Calculated properties

[LAK on r2SCAN geometries] amorphous form of Ga2O3, Ga atom (bonded to 4 O; to 5 O without the defect; 2.31 Å from the defect) at an O vacancy holding one H (charge +1; as H on metal; the missing O was bonded to 4 Ga; nearest metals Ga at 1.8 Å, Ga at 2.1 Å, Ga at 2.2 Å, Ga at 2.3 Å and Ga at 3.4 Å) (remark: such values missed their lab check; a learned potential made the glass): C_Q(⁷¹Ga) = 19.9 MHz
[r²SCAN] tantalum monocarbide (TaC) in No. 225, Au_Ta center, chemical-potential range limited by precipitation of the pure elements or by vacancies forming spontaneously, without other compounds as competing phases (remark: not checked against measurements): defect formation energy of dissolved Au, Ta-rich chemical potentials, bulk Au reference = 6.03 eV, defect formation energy of dissolved Au, C-rich chemical potentials, bulk Au reference = 5.40 eV
[rev-vdW-DF2] ligand dissociation step AlH(acac)(ad) → AlH(ad) + acac(ad) on the Al/Ir-terminated (110) face of IrAl, acac: acetylacetonate (remark: the saddle has no imaginary mode on a rigid slab; the surface itself rearranges; the barrier may be far too high, as the path may not begin at the reactant's lowest pose): breaking Al-O bond distance at the TS = 2.74 angstrom, Q_ads^TS (Bader, net) = -0.66 e, ZPE correction to the forward barrier = -0.07 eV
[r²SCAN] Ru in P63/mmc, Be on Ru's site: point-defect relaxation volume from a 216-site supercell calculation = -3.0 Å³, distance from the point-defect atom to the closest ruthenium atom = 2.63 angstrom, QTAIM charge of the Be defect atom = 1.40 e
[LAK ΔSCF on r2SCAN geometries] a-InGaZnO (In:Ga:Zn = 4:1:1), O atom (of those within 4 Å) whose 1s level changes most at an O vacancy holding two H (charge 0) (remark: not checked against measurements; a learned potential made the glass; some sites include a lasting rearrangement of the glass): ΔE_B(O 1s) relative to the O average in the defect-free film (mean of 4 sites) = 0.19 eV, O 1s BE shift vs. the defect-free film's O mean (lowest of 4 sites) = -0.18 eV, O 1s core-level binding energy shift relative to the O average in the defect-free film (maximum over 4 sites) = 0.76 eV, O 1s binding energy shift scatter (1σ, 4 sites) = 0.41 eV
[PBEsol on rescaled r2SCAN geometries] niobium trialuminide (NbAl3) in No. 139, neutral V_Al center, energetically preferred site on the Al sublattice, atom removed to a reservoir of elemental aluminum (remark: not checked against measurements): formation energy = 2.31 eV
[r2SCAN-D4//ωB97X-D3(BJ)] gaseous IrMeF3⁺, singlet, cation of: trifluoro(methyl)iridium: ΔE_elec(triplet − singlet) = 0.05 eV
[r²SCAN] molybdenum phosphide (MoP) in No. 187, hydrogen trapped by the phosphorus vacancy, H coordinated by 3 Mo and 1 P: partial charge on hydrogen from Bader analysis = -0.38 e, QTAIM atomic basin volume of H = 5.5 Å³
[LDA] wurtzite Al0.75Sc0.25N co-doped with Zn (8.33% of cation sites) and Hf (8.33% of cation sites), zero stress, one Al28Sc12Hf4Zn4N48 special quasirandom structure (SQS), single-domain (remark: not checked against measurements): C11 = 298 GPa, C12 = 156 GPa, C13 = 141 GPa, C33 = 186 GPa, C44 = 93 GPa
[harmonic transition-state theory on r2SCAN+rVV10//rev-vdW-DF2] reaction Co(cyclo[CCHCHCHCH])(Cp)* → Co(Cp)* + cyclo[CCHCHCHCH]* on Co(0001) (remark: the same calculation in rev-vdW-DF2 missed its lab check on barriers; its magnetic state may differ from rev-vdW-DF2's; the saddle has no imaginary mode on a rigid slab): log10(k_1/s⁻¹), forward step, T = 200 °C = 5.6, log10(k_1/s⁻¹), forward step, T = 300 °C = 7.0, log10(k_1/s⁻¹), forward step, T = 400 °C = 7.9
[transition-state theory on optB88-vdW//r2SCAN+rVV10] amorphous Al2O3 with 7.2 OH per 100 Å² of surface, reaction O-H* + Mo(NtBu)2(NMe2)2 → O-Mo(NtBu)2(NMe2)* + HNMe2 (Mo(NtBu)2(NMe2)2 = bis(tert-butylimido)bis(dimethylamido)molybdenum) at a full inhibitor layer of aniline (bound by aniline + OH* → C6H6N* + H2O; 4.5 per nm²), less one molecule per cell,, 1.11 nm² slab cell, gas phase at 10 Pa (remark: not checked against measurements; crowded by its periodic images; from a constrained structure, not a true saddle; one patch of a glass that a learned potential made; the slab has a lower form; with estimated vibrations): log10 of the rate constant from the adsorbed state in s⁻¹ at 250 °C = -48.9
[RPBE ΔSCF on r2SCAN+rVV10 geometries] Mo(110)-(2×1) with 0.5 ML of O in threefold hollow sites, O atom (bonded to C, and to Mo of the surface) of intact adsorbed tricarbonyl(1,3-cyclohexadiene)ruthenium, 0.89 nm⁻² coverage (remark: its lab check passed, but had no case like this; at best metastable, as a reacted form is lower): O 1s binding energy (referenced to the Fermi level, calibrated to one measured line) = 531.27 eV